Calculated properties

## thermal ALD of Co on Co(0001) from Co(iPr-amd)2, then HCOOH, doses: 10 Pa for 2 s then 100 Pa for 10 s, with 5 s purges, iPr-amd: N,N'-diisopropylacetamidinate
a mean-field microkinetic model on rev-vdW-DF2 (worse than guessing on published processes) results
remark: this model missed its lab check; may miss an oxide, with no Hubbard U; the precursor already loosens a ligand as it lands; the model has no sink for the precursor's carbon, so any that stays limits growth; no sign that the precursor is stable; saturation is unsure, as dense layers rebuild the surface; rests on which adsorbates are assumed to crowd each other; the precursor may go on decomposing, so the real window may end far lower; the film may be impure
high-temperature end of the ALD window for a scan from 50 to 400 °C: 400 °C

## Si3H8* → SiH3SiH2SiH2* + H* on Ru/Si-terminated CsCl-type RuSi(110) with 12.3 O/nm² preadsorbed, surface cell area 0.97 nm²
optB88-vdW//rev-vdW-DF2 results
remark: the same calculation in rev-vdW-DF2 missed its lab check on clean surfaces' barriers; the layer has a lower arrangement that the search missed; the surface itself rearranges; counts from the reactant's rearranged layer; the search may have missed a lower arrangement of the layer; may include a further rebuilding of the surface; any barrier to entering the layer is left out
TS energy vs. gas-phase reactant: 0.01 eV

## paraguanajuatite (Bi2Se3), hafnium replacing bismuth, each chemical potential set to the energy per atom of the pure element
HSE06 results
remark: a hybrid suits this metal reservoir poorly; not checked against measurements
ΔH_f (E_F = E_VBM + E_g/2): -3.32 eV
equilibrium charge state for a mid-gap Fermi level: 1 e
defect formation energy at the valence band maximum (q = +1): -3.74 eV

## GaP (F-43m) with 6.25% of the Ga atoms replaced by Be (1.5×10²¹ cm⁻³), periodically doped with neutral impurities, r2SCAN cell parameters from before doping, excluding SOC
LAK on r2SCAN geometries results
remark: not checked against measurements
ΔE_V on doping (host-core aligned): 0.100 eV
VBM spectral weight: 99 %
Be character at the top of the valence band: 1.2 %
dopant-induced CB edge shift (host-core reference): 0.106 eV
spectral weight retained by the conduction band edge: 98 %
Be character of the CBM: 1.1 %

## Co(CH3C(O)CC(CH3)O)(acac) adsorbed on Co/Si-terminated CoSi2(110), acac: acetylacetonate
r2SCAN+rVV10//rev-vdW-DF2 results
remark: the same calculation in rev-vdW-DF2 missed its lab check
energy of formation from Co(s), CH4(g), H2O(g) and H2(g): 10.20 eV

## ordered AlSb0.125As0.875 (space group F-43m), gadolinium replacing aluminum, ordered alloy, 16e, As×4 at 2.48 Å on average, atoms exchanged with elemental reservoirs
HSE06 results
remark: the guest's 4f shell is frozen; not checked against measurements
ΔH_f (E_F = E_VBM + E_g/2): -0.42 eV
equilibrium charge state for a mid-gap Fermi level: 0.00 e
defect formation energy at the valence band maximum (q = 0): -0.42 eV

## amorphous 5:1:6 indium-gallium-zinc oxide, O atom (bonded to 4 Zn; 3.17 Å from the defect) at an O vacancy holding one H (charge -1; as H on metal; the missing O was bonded to 2 In and 2 Zn; nearest metals Zn at 1.8 Å, In at 1.9 Å, In at 1.9 Å, Zn at 2.5 Å and Zn at 3.1 Å)
r²SCAN results
remark: such values missed their lab check; a learned potential made the glass; the structure isn't a minimum in HSE06; metals trap two of the electrons, and in HSE06 such forms are almost never as stable as charge +1
nuclear quadrupole coupling constant C_Q of ¹⁷O: -1.95 MHz
quadrupolar asymmetry parameter η_Q: 0.41

## an extra N atom in amorphous W64B20N16, in one cell, at the highest saddle of the easiest endless path, with nearby atoms B 1.47, B 1.48, W 2.13, W 2.14, W 2.31 Å away, without zero-point energy
r²SCAN results
remark: not checked against measurements; exchange with the host's own atoms wasn't searched, and may be easier; for H in metallic glasses such barriers are mostly above the measured ones; a learned potential made the glass
permeation activation energy (per atom, referenced to gas-phase N2): 1.47 eV
activation barrier for diffusion: 2.28 eV

## elementary step CH2NH2* → CH2NH* + H* on D0₂₃-type ZrAl3(110) with Al termination
rev-vdW-DF2 results
remark: this method missed its lab check
transition-state energy relative to the adsorbed reactant: 1.39 eV

## α-cristobalite SiO2(101) with 4.9 single silanols per nm², reaction O-Y(MeCp)2* + H2O → O-Y(MeCp)(OH)* + MeCpH (co-reactant's ligand exchange; following O-H* + Y(MeCp)3 → O-Y(MeCp)2* + MeCpH; the grafted Y is bonded to one O and one OH of the surface), 1.63 nm² cell
HSE06-D3(BJ)//r2SCAN+rVV10 results
remark: not checked against measurements; includes a rearrangement of the surface
adsorption energy E_ads of the reactant (negative = exothermic): -1.00 eV

## elementary step Mo(cyclo[C(CHCH3)CHCHCHCH])(ads) → Mo(ads) + cyclo[C(CHCH3)CHCHCHCH](ads) on the Mo(110) surface
r2SCAN+rVV10//rev-vdW-DF2 results
remark: the same calculation in rev-vdW-DF2 missed its lab check; an adsorbate's ring lies on the surface, and has nearly left its metal
transition-state energy relative to the adsorbed reactant: 0.22 eV

## HfSiO4 (space group I41/amd), vacancy of Si, charge +2, spin 2, about Cs symmetry, nucleus: O with 1 O at 1.32 Å and 1 Hf at 2.27 Å, 6.44 Å from the atom with the most spin
r2SCAN on HSE06 geometries results
remark: a lower, rearranged state exists; the state is in doubt; the sign means little, as η is near 1
¹⁷O nuclear quadrupole coupling e²Qq/h: 14.3 MHz

## gas-phase ligand-exchange reaction W(CH3)F5 + Al(CH3)3 → W(CH3)2F4 + Al(CH3)2F
ωB97X-D3(BJ) (ωB97X-V for some structures) results
ΔS_TS (298 K, 1 bar, singlet, step 2 of 2, vs. separated reactants): -194.7 J/(mol K)
zero-point energy contribution to the transition-state enthalpy relative to the separated reactants (singlet pathway, step 2 of 2): 8.8 kJ mol⁻¹

## amorphous In-Ga-Zn oxide (In:Ga:Zn = 3:1:1), O atom (bonded to 1 In, 2 Ga and 1 Zn; 3.68 Å from the defect) at an O vacancy with one H 3.6 Å away (charge -1; as H on metal; the missing O was bonded to 2 In and 1 Zn; the metals nearest to the vacant site are In at 1.6 Å, In at 2.1 Å, In at 2.2 Å, Zn at 2.6 Å and Zn at 3.1 Å)
HSE06 on r2SCAN geometries results
remark: such values missed their lab check; a learned potential made the glass; it may ionize in a larger cell; metals trap two of the electrons, and in HSE06 such forms are almost never as stable as charge +1
nuclear quadrupole coupling constant C_Q of ¹⁷O: -2.52 MHz

## otherwise clean Si0.5Ge0.5(001)-2×1, strained to the lattice of Si (−2.0%), reaction BCl* → B* + Cl* (decomposition of an adsorbed fragment; the group's Cl moves to a surface Si atom that is two bonds from its site) bridging the two atoms of one dimer (Si and Si), 2.36 nm² cell
HSE06-D3(BJ)//r2SCAN+rVV10 results
remark: not checked against measurements; one random arrangement of the alloy
reaction energy, E(products) − E(reactants): 0.47 eV

## amorphous 2:1:2 indium-gallium-zinc oxide, Zn atom (bonded to 4 O; 2.36 Å from the defect) at interstitial H (charge -1; as a hydroxyl; nearest metals Zn at 2.4 Å, In at 2.5 Å, Zn at 2.6 Å, Zn at 3.0 Å and In at 3.0 Å)
r²SCAN results
remark: such values missed their lab check; a learned potential made the glass; it may ionize in a larger cell; metals trap two of the electrons, and in HSE06 such forms are almost never as stable as charge +1; includes a lasting rearrangement of the glass; the sign means little, as η is near 1
QCC C_Q for Zn-67: -11.5 MHz
quadrupolar asymmetry parameter η_Q: 0.91

## GaN (gallium nitride), scandium replacing gallium complexed with a missing nitrogen atom, charge +2, spin 1/2, about Cs symmetry, nucleus: N with 4 Ga at 1.90 to 1.98 Å, 3.73 Å from the atom with the most spin, mean of 4 alike
HSE06 results
¹⁴N HFC principal value A_ii (lowest in magnitude): 4.02 MHz
nitrogen-14 hyperfine interaction tensor eigenvalue with the middle absolute value: 4.08 MHz
principal ¹⁴N hyperfine coupling constant of largest magnitude: 9.36 MHz
core contribution to A_iso(¹⁴N): -1.61 MHz

## am-HfO2 with a surface OH concentration of 6.7 per nm², surface Hf atom (bonded to 6 O, and to O of the adsorbate; 3.3 Å below the adsorbate-free surface's top heavy atom) beside intact adsorbed tBuOH, areal coverage of 0.84 per square nanometer
r2SCAN ΔSCF on r2SCAN+rVV10 geometries results
remark: its lab check passed, but had no case like this; one small patch, and a learned potential made the glass; its calibration, in a metal, may not carry over; less sure for a transition metal in a compound
Hf 4f7/2 binding energy (referenced to the vacuum level of the adsorbate-free surface, calibrated to one measured line): 20.82 eV

## intermetallic AuAl2 (space group Fm-3m), nitrogen interstitial complexed with a missing aluminum atom
PBEsol results
remark: not checked against measurements; a lower pair with a displaced host atom isn't counted; only metastable, as the same atoms are lower as a pair
ΔE_f relative to the most stable N site (Au-rich limit set by E_f = 0 for a native defect): 0.69 eV
ΔE_f relative to the most stable N site (Al-rich limit set by E_f = 0 for a native defect): 2.65 eV
E_f − E_f,min for N sites at mid-range chemical potentials: 1.34 eV

## amorphous In-Ga-O with In:Ga = 1:1, O atom (bonded to 1 In and 2 Ga; 3.61 Å from the defect) at interstitial H (charge -1; as a hydroxyl; nearest metals Ga at 2.3 Å, Ga at 2.6 Å, In at 2.6 Å, Ga at 2.6 Å and In at 2.7 Å)
HSE06 on r2SCAN geometries results
remark: such values missed their lab check; a learned potential made the glass; metals trap two of the electrons, and in HSE06 such forms are almost never as stable as charge +1; includes a lasting rearrangement of the glass
nuclear quadrupole coupling constant C_Q of ¹⁷O: 4.44 MHz

## the reaction cyclo[CH2CH2CH2CH2CH2CH]* → cyclo[CH2CH2CH2CH2CHCH]* + H* on Si/Ti-terminated C54-TiSi2(131) (axes a < b < c)
RPBE//rev-vdW-DF2 results
remark: not checked against measurements
ΔE_rxn (species adsorbed separately): 0.55 eV

## amorphous Ga-Zn oxide (Ga:Zn = 1:2), O atom (bonded to 3 Zn; 3.14 Å from the defect) at an O vacancy holding one H (charge +1; as H on metal; the missing O was bonded to 1 Ga and 3 Zn; nearest metals Zn at 1.8 Å, Zn at 1.9 Å, Zn at 2.8 Å, Ga at 3.0 Å and Zn at 3.2 Å)
r²SCAN results
remark: such values missed their lab check; a learned potential made the glass; includes a lasting rearrangement of the glass; the sign means little, as η is near 1
nuclear quadrupole coupling constant C_Q of ¹⁷O: -4.04 MHz
quadrupolar asymmetry parameter η_Q: 0.99

## germanium diffusion along the CSL heterointerface of Ir(111) and O-terminated low-quartz SiO2(0001), coincidence-site match of 13:4 surface cells, θ = 13.9°, SiO2 strain -0.4%, -0.4%
PBEsol results
remark: the same calculation in r2SCAN missed its lab check; an idealized interface
migration energy of the substitutional germanium–iridium vacancy complex along [-101]: 2.70 eV
migration energy of the substitutional germanium–iridium vacancy complex along [1-21]: 2.70 eV

## LaCl3(10-10), reaction La(OCH3)* + Cl* + CH3OH(g) → La(OCH3)2* + HCl(g) at a top La atom (originally bonded to 8 Cl), 1.96 nm² cell
ωB97M-V//r2SCAN+rVV10 results
remark: not checked against measurements
reaction energy of the ligand's uptake: 0.46 eV